crystal	space group	system	theory	remark	result
YLa<sub>3</sub>S<sub>6</sub>	P3m1	-1.5% biaxial strain parallel to (11-20), zero out-of-plane strain	r2SCAN	-	static dielectric constant ε<sub>0</sub> 17.6
Zr<sub>3</sub>Cd<sub>2</sub>O<sub>8</sub>	C2/m	-	mBEEF	doubtful	hole effective mass m<sub>h</sub>* harmonically averaged over directions 1.931 m0